Simulation summary

AlGaO3 [No. 8], +0.75% biaxial strain in the (001) plane
functional: MACE-MPA-0 (machine-learned potential)
energy relative to the unstrained structure: 1.275 meV per atom
average in-plane stress (σxx + σyy)/2 (tensile > 0): 2.636 GPa

MgZn5O6 [C222], +1.5% uniaxial strain along [001]
functional: GGA-PBEsol
lattice parameter a: 4.529 Å
lattice constant b: 13.59 Å
unit-cell parameter c: 4.627 Å
density: 5.215 g/cc
mean NN distance: 1.973 Å
min. Mg–1NN distance: 1.968 Å

Mo2Ti [No. 139]
functional: PET-OMat-S (machine-learned potential)
remark: without LO-TO splitting
highest Γ-point phonon frequency: 252 1/cm

Ca4Mn6O16W [No. 42]
functional: PBE+U
lattice parameter a: 13.49 Å
lattice constant b: 13.52 Å
unit-cell parameter c: 9.582 Å

MgSeTeZn [No. 25]
functional: PET-OMat-S (machine-learned potential)
V/N: 29 A^3/atom

Cd2GeO6Si [No. 146]
functional: SevenNet-0 (machine-learned potential)
V/N: 11 A^3/atom

ordered Si0.5Sn0.5 [No. 164]
functional: GGA-PBEsol
lowest zone-centre optic mode frequency (negative when imaginary): 42.93 1/cm

InAlO3 [P63/mmc], +1% biaxial strain in the (10-10) plane
functional: GGA-PBE
V/N: 11 A^3/atom

Bi2Ca2Se5 [No. 164], on the lattice of Pb2Bi2Se5
functional: LDA
conduction-band effective mass: 0.19 mₑ

CCo2Hf4 [No. 227]
functional: GGA-PBE
lattice parameter a: 12.10 Å

HgPbSeTe [No. 186], +0.8% biaxial strain in the (0001) plane
functional: HSE
computed bandgap: 0.8 eV

ordered Sn0.25Si0.75O2 [No. 156]
functional: PBE0@PBE
computed lowest direct band-gap energy E_dir: 5.939 eV

TaMoSe4 [P-6m2]
functional: GGA-PBE
remark: doubtful: it includes the strain energy of another functional's geometry
E_form: -0.7 eV atom⁻¹

Mg2O6SiSn [No. 146]
functional: HSE03
computed bandgap: 5.1 eV

CuInO2 [P63/mmc]
functional: r²SCAN
computed bandgap: 0.7 eV

Al3As2P [No. 156]
functional: SevenNet-l3i5 (machine-learned potential)
V/N: 22 A^3/atom

Fe2HfSi2Zr [No. 189]
functional: SevenNet-l3i5 (machine-learned potential)
C44: 84.79 GPa

Ba2O6TiZr [No. 25], +0.75% uniaxial strain along [001]
functional: rigid-ion Morse (force field)
remark: doubtful
V/N: 14 A^3/atom

Cd4SSeTe2 [No. 160]
functional: GGA-PBE
V/N: 32 A^3/atom

AsIn3Sb2 [No. 156]
functional: PBE0+D3(BJ)
computed bandgap: 0.0 eV

Hf2NbSi8Ti5 [No. 25], +1.2% biaxial strain in the (010) plane
functional: r²SCAN
V/N: 16 A^3/atom

NbSe2, two-dimensional structure, +1.5% uniaxial strain in its plane, at right angles to a shortest lattice vector
functional: GGA-PBEsol
D(E) averaged from about 0.2 eV below to about 0.2 eV above EF: 0.908 states/eV per atom

Al2C2Ti3Y3 [No. 99]
functional: GGA-PBE
E_form: -0.4 eV atom⁻¹

Sc2GaN3 [C2/m], -2% uniaxial strain along [100]
functional: GGA-PBE
V/N: 11 A^3/atom